First-principles data

* a-InGaZnO4 obtained at a quenching rate of 270 K ps⁻¹, O atom (bonded to 3 Ga at 1.84 to 1.89 Å), quenched structure 5, no defects: r2SCAN with semicore states (remark: such values missed their lab check; a learned potential made the glass) quadrupole coupling C_Q of ¹⁷O 4.80 MHz